DFT results

Calculations on V/N co-doped o-HfO₂ (nonpolar Pbcn, V on 3.12% of cation sites, N on 1.56% of anion sites) (zero pressure, one Hf₃₁VO₆₃N SQS) with r2SCAN+rVV10 yield a mean Bader net atomic charge on vanadium of 2.23 e, a mean Bader net atomic charge on hafnium of 2.74 e, a mean Bader net atomic charge on oxygen of -1.36 e and a mean Bader net atomic charge on nitrogen of -1.25 e. With r2SCAN+rVV10, we obtain for P21/c monoclinic HfO₂ with cation-site V (6.25%) and anion-site N (3.12%) (zero pressure, one Hf₃₀V₂O₆₂N₂ SQS) a mean Bader net atomic charge on vanadium of 2.16 e, a mean Bader net atomic charge on hafnium of 2.72 e, a mean Bader net atomic charge on oxygen of -1.35 e and a mean Bader net atomic charge on nitrogen of -1.13 e.